Simulation summary

[r2SCAN+rVV10] vitreous Ta2O5, one triplet O2 molecule (remark: not checked against measurements; a learned potential made the glass; the search can miss sites where the gas takes an electron or reacts; in some cells the barrier is only a lower bound for its path, or one of the path's saddles is unconfirmed, so the barrier may be too low, or a lower path may be missing, or the gas only turns or shifts at the saddle, or the top is approximate, as no saddle converged): median percolation barrier for permeation through 5 glass cells, each measured from the free gas = 2.02 eV, ZPE-corrected permeation barrier (highest point on the lowest-barrier path through the glass, relative to the free gas, median of 5 cells) = 2.07 eV, overall diffusion barrier along the optimal minimum-energy path (MEP) through the glass, referenced to the lowest-energy site (5-cell median) = 2.06 eV, zero-point-corrected migration barrier (maximum along the most favorable pathway through the glass, referenced to the deepest site, median of 5 simulation cells) = 2.07 eV
[ωB97M-V//r2SCAN+rVV10] LaF3(0001), ligand transfer F* + SiI4 → I* + SiFI3, which hands I to a top La atom (originally bonded to 9 F), 1.33 nm² cell (remark: r2SCAN+rVV10 missed its lab check on barriers; other bonds change too): energy barrier from the adsorbed state = 0.43 eV, energy of the transition state relative to the isolated reactants = -0.41 eV, transition-state energy relative to the adsorbed products = 1.30 eV, Ea,overall (largest rise from any state to a later one, incl. desorption) = 0.91 eV
[r2SCAN+rVV10] vitreous Si2N2O, reaction Si-O + H2S → Si-SH + H-O of one molecule with one Si-O bond, attack at the Si of one SiO3N1 unit, 1.63 Å bond picked for low saddle-point energy, leaving O shared by 2 Si with a bridging angle of 122° (remark: barely checked against measurements; a learned potential made the glass; probably about 0.2 eV too low, to judge by coupled cluster on molecules; the attacked bond doesn't fully break): transition-state energy relative to the gas-phase molecule and pristine glass = 1.17 eV, ETS − E(lowest state of the molecule beside the bond) = 1.14 eV
[RPBE] single Cl atom adsorbed on Pd(111) (remark: not checked against measurements; the slab's magnetism may be an artefact): adsorption energy relative to the free atom (negative = bound) = -2.750 eV
[HSE06 + one-dimensional multiphonon theory] InGaZnO4 (P2/m), Si_Ga-Va_In pair, ordered cation arrangement, at the In site with 6 O nearest neighbours, mean distance 2.19 Å, net magnetization 1 μB in charge state -1 and 0 μB in charge state -2 (remark: such values missed their lab check badly, and real capture can be far faster): direct multiphonon electron capture cross-section at 300 K, charge state -1 = 3.7e-18 cm², direct multiphonon electron capture cross-section at 150 K, charge state -1 = 7e-19 cm², direct multiphonon electron capture cross-section at 450 K, charge state -1 = 8.1e-18 cm², Cn (300 K, direct multiphonon capture, defect charge q = -1 before capture) = 8.7e-11 cm³/s, activation energy of the electron capture cross-section near 300 K, charge state -1 = 0.06 eV
[HSE06 on r2SCAN geometries] amorphous indium-zinc oxide (1:2 In:Zn), Zn atom (bonded to 4 O; 2.56 Å from the defect) at an O vacancy holding one H (charge +1; as H on metal; the missing O was bonded to 1 In and 3 Zn; nearest metals Zn at 1.9 Å, Zn at 2.0 Å, In at 2.3 Å, Zn at 2.6 Å and Zn at 3.4 Å) (remark: such values missed their lab check; a learned potential made the glass): electric quadrupole interaction constant C_Q(⁶⁷Zn) = 53.6 MHz
[rev-vdW-DF2] bare Co(0001) substrate, ordered monolayer of the carboxylic acid C8H8O2 (R-COOH → RCOO* + ½ H2, R = benzyl), 3.81 molecules per square nanometre, with 2 in the computational cell (remark: this kind of calculation missed its lab check; such changes were mostly too negative): work function change upon coating = -1.20 eV
[HISS] Si vacancy with added H near the interface of SiO2 on 4H-SiC(11-20), d = 2.3 Å into 4H-SiC from interface 1 (remark: one site in one model; the passivant doesn't stay bonded at the defect; the defect moves or rebonds away from this site; its rebonding leaves an atom further out short of a bond; its depth differs with its charge; the same calculation in HSE06 missed its lab check): thermodynamic transition level ε(+2/+1) relative to the 4H-SiC valence band maximum = 0.93 eV, thermodynamic transition level ε(+1/0) relative to the 4H-SiC valence band maximum = 1.76 eV, thermodynamic transition level ε(0/-1) relative to the 4H-SiC valence band maximum = 2.48 eV
[HSE06-D3(BJ)//r2SCAN+rVV10] m-ZrO2(-111) fluorinated to 18.0 F per nm², reaction Zr(acac)* + F* + Hacac(g) → Zr(acac)2* + HF(g) at a top Zr atom (originally bonded to 6 F; already out on the surface, 6.4 Å from its lattice site), surface: rebuilt, cell area: 1.33 nm² (remark: not checked against measurements; includes a rearrangement of the surface; the last uptake includes an O atom's return to its site; the surface has many rebuilt forms, and lower ones may exist; the surface is metastable, as it has a lower form): ΔE_uptake of the ligand = -0.85 eV
[r2SCAN] 2H-WSe2 (P63/mmc), Nb on W's site next to O on Se's site, 2H polytype, at the measured lattice, charge -1: avg. Bader charge (2 Se sites, 4.2 Å from defect center) = -0.56 e, avg. Bader charge (2 W sites, 4.2 Å from defect center) = 1.07 e
[B3LYP-D4/C-PCM] the second transition state in the aqueous cleavage of the Sn-O bond of Sn(OH)3-OZn(OH)(H2O)2 (a cluster model of an oxide of In, Ga, Zn or Sn, such as IGZO or ITO) by HF, 3 further explicit waters, etchant at 1 mol/L, a path on which the metal first binds the new group; at this point: Sn-O breaks: Sn–O_LG distance (LG: leaving group) = 3.015 Å, magnitude of the imaginary frequency ν‡ = 123 cm^-1
[HSE06] a regular O atom near the interface of HfO2 on Si(001), 1.2 Å into the amorphous HfO2 from interface 2, the lower (001) face of Si against HfO2, total charge +1, reaction: H in a bond of the channel → H on the interface's O (remark: one path at one site in one model; the reactants have a lower arrangement; not checked against measurements): forward barrier height = 1.13 eV, energy of reaction (final minus initial state) = -0.77 eV
[PBEsol + non-self-consistent spin-orbit coupling on rescaled r2SCAN geometries] AuAl2 (Fm-3m): bulk electronic density of states at EF = 0.302 states/(eV atom)
[r2SCAN] NiSi (Pnma), unsupported (010) film with a thickness of 3 nm, made, 18-atomic-layer slab, ordered H adsorption on the top side at 3.5 × 10¹⁴ atoms/cm², conduction along [100] at 300 K, site-projected within atomic spheres: proportion of the total ballistic conductance G_bal on the Ni and Si atoms of plane 18 from the top = 7.4 %
[DD-r2SCAN] Si, Au_Si-C_i pair, total spin moment of 1 μB in the 0 charge state and 0 μB in the -1 charge state (remark: the spin is unsure; the same atoms are lower as another defect; may be a broken-symmetry spin state; such values missed their lab check): reorganization energy in charge state 0, from the optimized geometry of charge state -1 = 0.08 eV, Huang–Rhys factor for lattice relaxation after the charge-state change -1 → 0, evaluated in charge state 0 = 3.8, effective harmonic phonon energy of the q = 0 potential energy curve in the 0/-1 configuration coordinate diagram = 21 meV, reorganization energy in charge state -1, from the optimized geometry of charge state 0 = 0.09 eV, Huang–Rhys factor for lattice relaxation after the charge-state change 0 → -1, evaluated in charge state -1 = 3.9, effective harmonic phonon energy of the q = -1 potential energy curve in the 0/-1 configuration coordinate diagram = 22 meV
[r2SCAN] Ga replacing Hf near the interface of an amorphous HfO2 layer on amorphous InGaZnO4, a-HfO2 side, 1.7 Å from interface 2, site with 6 O nearest neighbors (remark: one site in one model; involves a charge at which the stack's own anions bond to each other; the same calculation in HSE06 missed its lab check): ε(+1/-1) − E_VBM, a-InGaZnO4 = 0.92 eV